Compound & Symmetry & System & Functional & Remark & Result \\
\hline
gas-phase reaction WCp2H2 + H2O → WCp2H(OH) + H2 & - & - & ωB97M(2)//PBE0-D3(BJ) & not checked against measurements & reaction enthalpy at 298 K 33.6 kJ/mol \\
CNH* decomposition to CN* + H* on the Si termination of C49-TiSi$_2$(021) in the a < c < b cell setting & - & - & optB88-vdW//rev-vdW-DF2 & not checked against measurements & reaction energy (each species adsorbed separately) -0.05 eV \\
bare Ru(0001) surface & - & reaction [CH3O3S]* + HfCp(NMe2)3 → NMe2* + [CH3O3S]Hf(C5H5)(NMe2)2* (HfCp(NMe2)3 = (cyclopentadienyl)tris(dimethylamido)hafnium) at a full inhibitor layer of methanesulfonic acid (bound by MeSO3H → CH3SO3* + ½ H2; 5.7 per nm²), less one molecule per cell,, simulation cell cross-section 1.57 nm² & optB88-vdW//r2SCAN+rVV10 & not checked against measurements; from a constrained structure, not a true saddle & transition-state energy (relative to the separated reactants) 2.10 eV; activation barrier (from the adsorbed state) 2.97 eV \\
half-monolayer (2×1) phase of O in triply coordinated sites on Mo(110) & - & surface O atom (bonded to 3 Mo, and to Hf of the adsorbate; 0.2 Å above the adsorbate-free surface's top heavy atom; one of 2 alike) beside intact adsorbed HfCp(NMe2)3, 0.89 nm⁻² coverage & r2SCAN+rVV10 & at best metastable, as a reacted form is lower & shortest bond length O-Mo 2.11 Å; longest bond length O-Mo 2.17 Å; bond length O-Hf (to the adsorbate) 2.43 Å \\
cubic LiPd$_2$Sn & Fm$\bar{3}$m, No. 225 & r2SCAN-optimized geometry & r2SCAN + SOC + Boltzmann transport with a constant relaxation time & the same calculation in r2SCAN missed its lab check on Hall coefficients for a constant mean free path; the lattice has imaginary phonons at 295 K in one or more functionals & ordinary weak-field Hall coefficient at 295 K (negative if electron-like) 0.240 ×10⁻¹⁰ m³/C \\
InGaZnO$_4$ (amorphous) & - & Ga atom (bonded to 4 O; 3.75 Å from the defect) at an O vacancy holding one H (charge -1; as H on metal; the missing O was bonded to 2 Ga and 1 Zn; nearest metals Ga at 1.6 Å, Zn at 1.6 Å, Ga at 1.9 Å, Zn at 3.6 Å and Ga at 3.8 Å) & DFT (r2SCAN) & not checked against measurements; a learned potential made the glass; metals trap two of the electrons, and in HSE06 such forms are almost never as stable as charge +1; includes a lasting rearrangement of the glass; without the cell's charged background, about 0.2 eV higher per unit of positive charge; with the core hole its sign may differ & initial-state Ga 1s binding-energy shift (relative to its element's mean in the defect-free film) 0.07 eV; initial-state Ga 1s binding-energy shift (relative to the same atom without the defect) -0.12 eV \\
W on Ga's site with added H near the interface of amorphous Al2O3 on amorphous InGaZnO4 & - & 0.5 Å into the amorphous InGaZnO4 from interface 1 & HISS & one site in one model; includes a wider rearrangement of the stack; not checked against measurements & binding energy (positive if bound) relative to a free H atom (charge +2 before and after) 2.13 eV \\
an extra Ru atom in amorphous Si3N4 & - & mean over cells' lowest sites & PBEsol on r2SCAN geometries & not checked against measurements; a learned potential made the glass; the guest binds to a flaw of the glass in some cells; charge or spin leaves the guest in some cells; an electronic state is unsure; inside a band & transition level above valence band (+4/+3) -0.98 eV \\
reactant complex of the gas-phase ligand exchange Nb(N(CH3)2)5 + AlH3 → NbH(N(CH3)2)4 + AlH2(N(CH3)2) & - & singlet state & PW6B95-D3(BJ)//ωB97X-D3(BJ) & not checked against measurements & enthalpy at 298 K relative to the separated reactants -118.5 kJ/mol \\
elementary step CH$_3$CH$_2$CH$_2$CH$_3$* + * → CH$_3$CH$_2$CH$_2$CH$_2$* + H* on Mo$_3$Si(110) with Si termination & - & - & harmonic transition-state theory on r2SCAN+rVV10//rev-vdW-DF2 & the same calculation in rev-vdW-DF2 missed its lab check on barriers; the barrier may be too low, as DFT didn't follow the whole path & log10 of the forward rate constant in s⁻¹ (200 °C) 0.4; log10 of the forward rate constant in s⁻¹ (300 °C) 2.4; log10 of the forward rate constant in s⁻¹ (400 °C) 3.7; log10 of the backward rate constant in s⁻¹ (300 °C, per site at unit coverages) 3.7; log10 of the reaction probability per collision from the gas (300 °C) -9.8 \\
pristine Ir(111) & - & F atom (in F5Mo; bonded to Mo, and to Ir of the surface; one of 2 alike) of the adsorbed product of the step MoF6 → MoF5* + F*, 0.98 nm⁻² coverage & r2SCAN ΔSCF on r2SCAN+rVV10 geometries & its lab check passed, but had no case like this; the product may have lower forms & core-level F 1s binding energy (from the Fermi level, calibrated to one measured line) 683.00 eV \\
amorphous gallium zinc oxide (5:1 Ga:Zn) with one O replaced by N & - & site: O, original coordination: 2 Ga (1.84, 1.86 Å) + 1 Zn (2.03 Å), Fermi level: CBM, reference states: ½N$_2$ and ½O$_2$ & HISS & a learned potential made the glass; not checked against measurements, and a related check on crystals missed; one site in one model & formation energy (charge +1) 7.13 eV; formation energy (charge -1) 2.68 eV \\
gaseous HCO & - & name: formyl radical & B2GP-PLYP-D3(BJ)//ωB97X-D3(BJ) & not checked against measurements & vertical ionization energy 9.36 eV; adiabatic electron affinity 0.20 eV; anion vertical detachment energy 0.49 eV \\
Sc-doped polar orthorhombic Hf$_{0.5}$Zr$_{0.5}$O$_2$ (Pca2₁) with Sc on 18.8% of cation sites and charge-compensating vacancies on 4.69% of O sites & - & stress-free, Hf$_{13}$Zr$_{13}$Sc$_6$O$_{61}$ SQS supercell, one configuration & r2SCAN+rVV10 & not checked against measurements; the polar phase is strongly distorted; a more distorted form of the stress-free polar phase is lower & theoretical band gap (counting any defect levels) 4.18 eV \\
the aqueous reaction HCl + GaCl2(NH2)(H2O) → NH3 + GaCl3(H2O) & - & undissociated molecules at 1 mol/L in pure water, no explicit solvent & ωB97M-V/SMD//B3LYP-D4 & checked against only a few measurements & Gibbs energy of reaction at 25 °C -9.0 kJ/mol; electronic energy of reaction -10.6 kJ/mol \\
cleavage of the IrCl–F bond in gas-phase IrFCl & - & - & PBE0-D3(BJ)//ωB97X-D3(BJ) & not checked against measurements & bond dissociation energy at 0 K 4.60 eV \\
the aqueous cleavage of the Si-O bond of Si(OH)3-OH by HF with H3PO4 & - & 3 further explicit waters, etchant at 1 mol/L, its parts already together, associative path & ωB97M-V/C-PCM//B3LYP-D4 & this method missed its lab check; the change with temperature is unreliable & log10 of the Eyring rate per bond in s⁻¹ (80 °C, 1 mol/L of preassociated etchant) 1.5; log10 of the Eyring rate per bond in s⁻¹ (160 °C, 1 mol/L of preassociated etchant) 1.7 \\
gaseous Bi(SiH3) & - & name: (silyl)bismuth & ωB97M-V without VV10//ωB97X-D3(BJ) & - & dipole moment 0.64 D \\
amorphous InZnO_x (In/Zn = 1/1) & - & hydroxyl's H at interstitial H (charge +1) & LAK on r2SCAN geometries & such values missed their lab check, which had only other elements; a learned potential made the glass; some sites aren't minima in HSE06; most sites include a lasting rearrangement of the glass & size of the quadrupole coupling C_Q of ²H (mean over the 3 sites where its O is bonded to 1 In and 2 Zn) 0.254 MHz; size of the quadrupole coupling C_Q of ²H (mean over the 3 sites where its O is bonded to 3 Zn) 0.188 MHz \\
process MoO$_2$(NH)Cl(a) → MoO$_2$(HCl)N(a) on a β-Mo$_2$N(001) slab terminated by Mo/N & - & - & rev-vdW-DF2 & this method missed its lab check; the program warned about an electronic state & activation barrier from the adsorbed reactant 2.33 eV \\
rutile titanium(IV) oxide & P4$_2$/mnm, No. 136 & $\mathrm{Ga_{Ti}}$ defect, charge q = +1, electron spin 1, symmetry ≈ Cs & DD-PBE0 on HSE06 geometries & - & net spin on all the Ga atoms -0.01 electrons; net spin on all the O atoms 2.13 electrons; net spin on all the Ti atoms -0.12 electrons \\
Cl + Cu system (two neutral atoms in free space) & - & lowest state found, classical two-body scattering using the repulsive portion of V(R), COM collision energy & scalar-relativistic PBE0 & not checked against measurements & momentum-transfer cross section (at 100 eV) 2.98 Å²; momentum-transfer cross section (at 300 eV) 1.80 Å²; momentum-transfer cross section (at 1000 eV) 0.962 Å²; momentum-transfer cross section (at 3000 eV) 0.459 Å² \\
orthorhombic Al$_6$Re & Cmcm, No. 63 & - & RPBE + Boltzmann transport & the same calculation in r2SCAN missed its lab check & phonon-limited resistivity at 373 K (along a) 122 μΩ cm; phonon-limited resistivity at 373 K (along b) 55.5 μΩ cm; phonon-limited resistivity at 373 K (along c) 58.9 μΩ cm; phonon-limited resistivity at 373 K (averaged over directions) 69.4 μΩ cm \\
gaseous WHCl2⁺ & - & triplet, cation of: dichlorohydridotungsten & B2GP-PLYP-D3(BJ)//ωB97X-D3(BJ) & the singlet is spin-contaminated, so the true gap is probably about twice this & electronic energy of the singlet relative to the triplet 0.34 eV \\